Calculated properties

Crystal; Space group; Case; Method; Remark; Result
Cd3S4Zn; C2/m; -; PBEsol; -; formation energy -0.5 eV/atom
AgF6HoRb2; I4/m; at the lattice parameters of Rb2NaHoF6; HSE06; -; largest spin moment on one atom 3.926 μB
HfGeO4; I41/a; -; PBEsol; -; formation energy -2.7 eV/atom
Ag3KS2Se2Zr; Cmm2; +3% (001) biaxial strain, out-of-plane dimension fixed; HSE06; -; electron effective mass 0.34 m_e
NaLi3Au4Br8; R-3m; -1.2% biaxial strain in the (0001) plane; HSE06; -; strain normal to the (0001) plane 0.403 %
Cd4STe4Zn; Cm; -; Stillinger-Weber (force field); -; volume 31 Å³/atom
W3Ag2Ni; P4/mmm; -; r²SCAN+rVV10; -; density of states within about 0.2 eV of the Fermi level 0.768 states/eV per atom
Al12CuNi; R-3; under uniaxial strain of -1.5% in the [11-20] direction; PET-MAD-S 1.6 (machine-learned potential); -; volume 15 Å³/atom
Cu2Se2Sr; P-3m1; -; HSE03; -; calculated band gap 1.6 eV
BrPPbSr; Pmm2; -; r²SCAN+rVV10; -; median energy of the optical transitions 4.132 eV
Re2S7SeSn2; P3m1; -; r²SCAN; doubtful: it includes the strain energy of another functional's geometry; formation energy -0.3 eV/atom
Br3C2N; Cmc2_1; pressure: 3 GPa; rVV10; -; volume 20 Å³/atom
Ru3RhCo6; P3m1; +4.5% uniaxial strain along [1-100]; HSEsol; -; magnetic moment 1.5 μB/atom
Au2HgSeSiTe3; P1; -; HSE06; doubtful: it includes the strain energy of another functional's geometry; formation energy -0.1 eV/atom
Bi4La5Sb; Immm; -; PET-OMat-S (machine-learned potential); -; "shear modulus (Hill average) 23.28 GPa; Young's modulus (Hill average) 59.92 GPa; Poisson's ratio (Hill average) 0.287; longitudinal speed of sound in a polycrystal 3.224 km/s; transverse speed of sound in a polycrystal 1.762 km/s; elastic Debye temperature 176.2 K"
Cr2NiO6Sc; R3; -; MACE-MPA-0 (machine-learned potential); not the ground state; "shear modulus (Hill average) 88.94 GPa; Young's modulus (Hill average) 231.6 GPa; elastic constant C11 319.2 GPa; elastic constant C12 152.3 GPa; elastic constant C13 130.3 GPa; elastic constant C33 295.0 GPa"